Calculated properties

With DFT (r2SCAN), we obtain for charge-compensated Zn-doped tetragonal ZrO2 (P42/nmc) with Zn on 3.12% of cation sites and vacancies on 1.56% of O sites (in-plane lattice fixed to the polar phase's (111) plane at 0% biaxial strain, most stable orientation of this phase, one Zr31ZnO63 special quasirandom structure) (remark: not checked against measurements) a mean optical permittivity of 5.02. With DFT (PBEsol), we obtain for (Sc, Ta)-codoped t-HfO2 (P42/nmc) with dopants on 12.5% and 12.5% of cation sites, respectively (fully relaxed, single Hf24Sc4Ta4O64 SQS) (remark: not checked against measurements; the tetragonal cell is distorted, and is tetragonal only on average) a mean optical permittivity of 5.23. Calculations on charge-compensated Pb-doped tetragonal Hf0.5Zr0.5O2 (P42/nmc) with Pb on 6.25% of cation sites and vacancies on 3.12% of O sites (fully relaxed, single Hf15Zr15Pb2O62 SQS) with DFT (r2SCAN) (remark: not checked against measurements; the tetragonal cell is distorted, and is tetragonal only on average) yield a mean optical permittivity of 4.95. With DFT-LDA, we obtain for P21/c monoclinic ZrO2 with 6.25% Al and 3.12% Si cation-site substitution and 1.56% compensating O-site vacancies (fully relaxed, single Zr29Al2SiO63 SQS) (remark: not checked against measurements) a mean optical permittivity of 5.09. With DFT-LDA, we obtain for tetragonal (P42/nmc) HfO2 with Y on 6.25% of the cation sites and compensating vacancies on 1.56% of the O sites (clamped to the polar phase's (001) plane at +1% biaxial strain, in its own lowest orientation, one quasi-random Hf30Y2O63 cell) (remark: not checked against measurements; the tetragonal cell is distorted, and is tetragonal only on average) a mean optical permittivity of 5.00. With DFT (PBEsol), we obtain for charge-compensated Mg-doped tetragonal ZrO2 (P42/nmc) with Mg on 6.25% of cation sites and vacancies on 3.12% of O sites (in-plane lattice fixed to the polar phase's (111) plane at 0% biaxial strain, most stable orientation of this phase, one Zr30Mg2O62 special quasirandom structure) (remark: not checked against measurements) a mean optical permittivity of 5.38. With DFT (r2SCAN), we obtain for charge-compensated Gd-doped tetragonal ZrO2 (P42/nmc) with Gd on 6.25% of cation sites and vacancies on 1.56% of O sites (in-plane lattice fixed to the polar phase's (001) plane at -3% biaxial strain, most stable orientation of this phase, one Zr30Gd2O63 special quasirandom structure) (remark: not checked against measurements) a mean optical permittivity of 5.02. Calculations on La-Ta co-doped m-Hf0.5Zr0.5O2 (P21/c), 12.5 cat% La and 12.5 cat% Ta (fully relaxed, single Hf12Zr12La4Ta4O64 SQS) with DFT (PBEsol) (remark: not checked against measurements) yield a mean optical permittivity of 5.24. With r2SCAN+rVV10, we obtain for polar orthorhombic (Pca21) Hf0.5Zr0.5O2 with Al on 6.25% of the cation sites, Ga on 6.25% of the cation sites and compensating vacancies on 3.12% of the O sites (stress-free, one quasi-random Hf14Zr14Al2Ga2O62 cell) (remark: not checked against measurements; the polar phase is strongly distorted) a mean optical permittivity of 4.69. Calculations on Gd,Ga-codoped polar orthorhombic (Pca2_1) ZrO2 with Gd on 6.25% and Ga on 6.25% of the cation sites and compensating vacancies on 3.12% of the O sites (fully relaxed, single Zr28Gd2Ga2O62 SQS) with r2SCAN+rVV10 (remark: not checked against measurements) yield a mean optical permittivity of 4.89. With r2SCAN+rVV10, we obtain for La,Ge-codoped polar orthorhombic (Pca2_1) Hf0.5Zr0.5O2 with La on 12.5% and Ge on 6.25% of the cation sites and compensating vacancies on 3.12% of the O sites (fully relaxed, single Hf13Zr13La4Ge2O62 SQS) (remark: not checked against measurements) a mean optical permittivity of 4.74. Calculations on vacancy-compensated Er-doped Pca2₁ HfO2, Er on 6.25% of cation sites and vacancies on 1.56% of O sites (fully relaxed, single Hf30Er2O63 SQS) with r2SCAN+rVV10 (remark: not checked against measurements) yield a mean optical permittivity of 4.67.